V_Al near the interfaces of SiO2 on polar-terminated Al0.25Ga0.75N, 5.8 Å into the Al0.25Ga0.75N from interface 1, the metal face, (0001), of Al0.25Ga0.75N against SiO2, at a site bonded to 4 N by hybrid DFT (HSE06) (remark: one site in one model; a broken-symmetry spin state; this method missed its lab check) → effective Hubbard correlation energy U of the defect at charge 0 0.63 eV
interstitial O near the interface of SiO2 on the polar faces of 4H-SiC (model 3), 0.7 Å into the amorphous SiO2 from interface 1, the Si face, (0001), of 4H-SiC against SiO2, bonded to 1 C + 1 Si at charge +2, bonded to 2 Si at charge -2 by TASK (remark: one site in one model; a charge may be bound only by the small cell; the same calculation in HSE06 missed its lab check) → effective Hubbard correlation energy U of the defect at charge 0 3.47 eV, effective Hubbard correlation energy U of the defect at charge -1 -0.13 eV
silicon vacancy near the interface between SiO2 and Si0.75Ge0.25(001) strained to the Si lattice, 0.9 Å into the Si0.75Ge0.25 from interface 1, at a site bonded to 2 O + 2 Si by hybrid DFT (HSE06) (remark: one site in one model; the defect moves or rebonds away from this site; includes a wider rearrangement of the stack; its rebonding leaves an atom further out short of a bond; not converged with the cell's size; this method missed its lab check) → effective Hubbard correlation energy U of the defect at charge -1 0.42 eV
interstitial Cl near the a-Al2O3/a-InGa3Zn2O8 interface, 1.3 Å into the amorphous InGa3Zn2O8 from interface 2, bonded to 1 Ga + 1 In + 1 Zn at charge +1, bonded to 1 Ga + 1 Zn at charge -1 by hybrid DFT (HSE06) (remark: one site in one model; includes a wider rearrangement of the stack; involves a charge at which the stack's own anions bond to each other; the defect moves or rebonds away from this site; not converged with the cell's size; this method missed its lab check) → effective Hubbard correlation energy U of the defect at charge 0 -1.01 eV
interstitial O near the a-Al2O3/a-In3GaZn2O8 interface, 6.2 Å into the amorphous In3GaZn2O8 from interface 2, bonded to 1 In + 2 O at charge +2, bonded to 2 In + 1 Zn at charge -2 by HISS (remark: one site in one model; the defect moves or rebonds away from this site; its depth differs with its charge; the same calculation in HSE06 missed its lab check) → effective Hubbard correlation energy U of the defect at charge 0 1.00 eV
interstitial Cu near the a-Al2O3/a-InGaZnO4 interface, 1.2 Å into the amorphous InGaZnO4 from interface 1, bonded to 4 O at charge +3, bonded to 3 O at charge +1 by hybrid DFT (HSE06) (remark: one site in one model; not converged with the cell's size) → effective Hubbard correlation energy U of the defect at charge +2 2.10 eV
an O vacancy near the interface of SiO2 on Si3N4 (model 2), 5.4 Å into the amorphous SiO2 from interface 1, at a site bonded to 2 Si by HISS (remark: one site in one model; the carrier is trapped on other atoms nearby; its rebonding leaves an atom further out short of a bond; the same calculation in HSE06 missed its lab check) → effective Hubbard correlation energy U of the defect at charge +1 -0.88 eV
an O vacancy near the interface of amorphous ZrO2 on amorphous Al2O3, 4.1 Å into the amorphous Al2O3 from interface 1, at a site bonded to 3 Al by HISS (remark: one site in one model; a nearby site is lower; a lower state of another sort isn't counted; includes a wider rearrangement of the stack; not converged with the cell's size; a lower structure may be missing; the same calculation in HSE06 missed its lab check) → effective Hubbard correlation energy U of the defect at charge +1 0.13 eV
molybdenum vacancy near the interface of amorphous SiO2 on monolayer MoS2, 3.1 Å into the monolayer MoS2 from interface 1, at a site bonded to 6 S by HISS (remark: one site in one model; includes a wider rearrangement of the stack; the carrier is trapped on other atoms nearby; not converged with the cell's size; a broken-symmetry spin state; the same calculation in HSE06 missed its lab check) → effective Hubbard correlation energy U of the defect at charge -2 1.01 eV
vacant O site near the boundary between HfO2 and GaN(0001), 4.7 Å into the amorphous HfO2 from interface 2, the N face, (000-1), of GaN against HfO2, at a site bonded to 3 Hf by TASK (remark: one site in one model; not converged with the cell's size; a lower structure may be missing; the same calculation in HSE06 missed its lab check) → effective Hubbard correlation energy U of the defect at charge +1 -0.68 eV
H interstitial near the SiO2/GaN(1-100) interface, 3.5 Å into the amorphous SiO2 from interface 2, bonded to 1 O at charge +1, bonded to 1 Si at charge -1 by HISS (remark: one site in one model; its depth differs with its charge; the same calculation in HSE06 missed its lab check) → effective Hubbard correlation energy U of the defect at charge 0 -3.15 eV
interstitial O near the Al2O3/In0.5Ga0.5As(001) interface, the In0.5Ga0.5As being As-terminated, 0.4 Å into the In0.5Ga0.5As from interface 1, the upper As-terminated (001) face of In0.5Ga0.5As against Al2O3, bonded to 3 Al at charge 0, bonded to 3 Al at charge -2 by TASK (remark: one site in one model; the defect moves or rebonds away from this site; its depth differs with its charge; the same calculation in HSE06 missed its lab check) → effective Hubbard correlation energy U of the defect at charge -1 1.73 eV
self-trapped holes (a peroxide at charge +2) in amorphous Ga-Zn oxide (Ga:Zn = 1:5), mean over sites at the top of the valence band by HSE06 (relaxed in HSE06) (remark: a learned potential made the glass; not checked against measurements, and a related check on crystals missed) → effective correlation energy U -0.73 eV
arsenic on the indium site near the HfO2/InAs(001) interface (In-terminated InAs), 6.7 Å into the InAs from interface 2, the lower cation-terminated (001) face of InAs against HfO2, at a site bonded to 4 As by TASK (remark: one site in one model; the same calculation in HSE06 missed its lab check) → effective Hubbard correlation energy U of the defect at charge +1 0.28 eV
an O vacancy near the interface of orthorhombic Hf0.5Zr0.5O2(100) on amorphous Al2O3, 2.3 Å into the amorphous Al2O3 from interface 1, at a site bonded to 3 Al by DFT (r2SCAN) (remark: one site in one model; a lower structure may be missing; the same calculation in HSE06 missed its lab check) → effective Hubbard correlation energy U of the defect at charge +1 -0.78 eV
an As vacancy near the interface of Al2O3 on Ga-terminated GaAs(001), 7.6 Å into the GaAs from interface 1, the upper cation-terminated (001) face of GaAs against Al2O3, at a site bonded to 4 Ga by hybrid DFT (HSE06) (remark: one site in one model; the defect moves or rebonds away from this site; not converged with the cell's size; this method missed its lab check) → effective Hubbard correlation energy U of the defect at charge -1 0.66 eV, effective Hubbard correlation energy U of the defect at charge -2 -0.57 eV